Simulation summary

trigonal HfTi3Al2 (P-3m1, No. 164), lead at the aluminum position, site fraction 1/12
functional: optPBE-vdW
remark: doubtful: it includes the strain energy of another functional's geometry
substitution energy: 0.97 eV

monoclinic Hf2Nb2S5Te3 (Pm, No. 6), bismuth at the tellurium position (site 3 of 3), site fraction 1/6
functional: HSE06+D3(BJ)
substitution energy: 1.27 eV